When Mn on Sn's site in rutile SnO2 in P42/mnm (charge +1, spin 2, about C2v symmetry, nucleus: Sn with 6 O at 2.06 to 2.09 Å, 3.16 Å from the atom with the most spin, mean of 2 alike) is calculated with HSE06 (remark: the isotropic part lacks core polarization), the smallest-magnitude principal value of the ¹¹⁹Sn hyperfine tensor is -66.9 MHz, the principal ¹¹⁹Sn hyperfine coupling constant of intermediate magnitude is -67.4 MHz and the largest-magnitude principal value of the ¹¹⁹Sn hyperfine tensor is -74.6 MHz. When a substitutional O dopant adjacent to a substitutional Sn dopant in diamond (C) (charge -1, spin 1/2, about C1 symmetry, nucleus: Sn with 1 O at 1.84 Å and 7 C at 1.92 to 2.56 Å, part of the defect, 2.52 Å from the atom with the most spin) is calculated with HSE06 (remark: the isotropic part lacks core polarization), the smallest-magnitude principal value of the ¹¹⁹Sn hyperfine tensor is 177 MHz, the principal ¹¹⁹Sn hyperfine coupling constant of intermediate magnitude is 193 MHz and the largest-magnitude principal value of the ¹¹⁹Sn hyperfine tensor is 201 MHz. We ran HSE06 on a substitutional Sn impurity at the P site in GaP (charge 0, spin 1/2, about C1 symmetry, nucleus: Sn with 4 Ga at 2.52 to 2.66 Å, part of the defect and with the most spin) (remark: the isotropic part lacks core polarization) and found that its smallest-magnitude principal value of the ¹¹⁹Sn hyperfine tensor is -398 MHz, its principal ¹¹⁹Sn hyperfine coupling constant of intermediate magnitude is 556 MHz and its largest-magnitude principal value of the ¹¹⁹Sn hyperfine tensor is 562 MHz.